Crystal & Symmetry & System & Functional & Remark & Result \\
\hline
amorphous Si$_{3}$N$_{4}$ with 4.3×10¹⁴ cm⁻² NH$_{2}$ and 4.3×10¹⁴ cm⁻² NH & - & (cyclopentadienyl)tris(dimethylamido)hafnium adsorbed on a full inhibitor layer of methanesulfonic acid (bound by MeSO3H + NH2* → CH3SO3* + NH3; 3.4 per nm²), less one molecule per cell,, 1.16 nm² cell & rev-vdW-DF2//r2SCAN+rVV10 & not checked against measurements; one patch of a glass that a learned potential made; the slab has a lower form & molecular ΔE$_{ads}$ (negative for binding) -0.86 eV \\
Ru$_{2}$Si$_{2}$Y & I4/mmm, #139 & (101) top surface, current in that plane and perpendicular to [010], single crystal with fully diffuse surfaces & r2SCAN + a Boltzmann size-effect model & not checked against measurements; its bulk resistivity comes from a calculation that missed its lab check & line resistivity at 295 K (5 nm CD, aspect ratio 1) 29.6 uOhm cm; line resistivity at 295 K (10 nm CD, aspect ratio 1) 21.0 uOhm cm; line resistivity at 295 K (20 nm CD, aspect ratio 1) 16.5 uOhm cm \\
an isolated pair of neutral Tc and Sb atoms & - & lowest electronic state found, relative to the separate atoms & scalar-relativistic r2SCAN & not checked against measurements; r2SCAN's free Tc atom has a configuration that isn't the lowest in CCSD(T) & energy relative to the separated atoms at R = 1.1 Å 164.9 eV; energy relative to the separated atoms at R = 1.2 Å 109.2 eV; energy relative to the separated atoms at R = 1.3 Å 71.98 eV; energy relative to the separated atoms at R = 1.4 Å 47.52 eV; energy relative to the separated atoms at R = 1.5 Å 30.89 eV; energy relative to the separated atoms at R = 1.6 Å 19.41 eV \\
reaction Rh(acac)(cod)* → Rh(cyclo[CH2CH2CHCHCH2CHCHCH])(acac)* + H* on Rh(111) precovered with 10.2 H per nm² & - & 1.57 nm² cell, acac: acetylacetonate, cod: 1,5-cyclooctadiene & harmonic transition-state theory on r2SCAN+rVV10//rev-vdW-DF2 & the same calculation in rev-vdW-DF2 missed its lab check on clean surfaces' barriers; the slab's lower magnetic state isn't used; may be too fast, as any rise to the separated fragments isn't counted & log10 k$_{f}$(200 °C) in s⁻¹ 5.0; log10 k$_{f}$(300 °C) in s⁻¹ 6.4; log10 k$_{f}$(400 °C) in s⁻¹ 7.3 \\
polar orthorhombic (Pca21) Hf0.5Zr0.5O2 with Yb on 6.25% of the cation sites and compensating vacancies on 1.56% of the O sites & - & stress-free, one quasi-random Hf15Zr15Yb2O63 cell & DFT-r2SCAN & not checked against measurements & ε$_{∞}$ (mean) 4.80 \\
hafnon (HfO$_{4}$Si) & - & Al interstitial defect (Al$_{i}$) & DFT-HSE06 & a lower state may be missing; the host's gap may be too narrow; this method missed its lab check & (3+/+) transition level above the valence band 4.82 eV; (3+/+) transition level below the conduction band 2.39 eV \\
gas-phase reaction Co(acac)(CO)2 → Co(CO)2 + acac & - & acac: acetylacetonato & PBE0-D3(BJ) & not checked against measurements; a ground state's spin is unsure & bond dissociation enthalpy, ΔH_298 349.1 kJ mol⁻¹; reaction entropy change at 298 K, 1 bar 171 J/(mol K) \\
Na + Rh system (two neutral atoms in free space) & - & lowest electronic state found, relative to the separate atoms & scalar-relativistic ωB97M-V & not checked against measurements & energy relative to the separated atoms at R = 1.1 Å 51.15 eV; energy relative to the separated atoms at R = 1.2 Å 32.03 eV; energy relative to the separated atoms at R = 1.3 Å 20.05 eV; energy relative to the separated atoms at R = 1.4 Å 12.65 eV; energy relative to the separated atoms at R = 1.5 Å 8.095 eV; energy relative to the separated atoms at R = 1.6 Å 5.286 eV \\